DFT (PBEsol) run on BrCaCl2Cs in P4/mbm finished: formation energy = -2.3 eV/atom
DFT (PBEsol) run on ordered Y2NBr0.5Cl2.5 in Cm finished: longitudinal speed of sound in a polycrystal = 3.579 km/s, transverse speed of sound in a polycrystal = 2.156 km/s, elastic Debye temperature = 250.8 K